Computed values

vdW-DF2 gives Mg2Pd5Al [Pbam] (remark: doubtful: it includes the strain energy of another functional's geometry) a heat of formation of -0.72 eV atom⁻¹.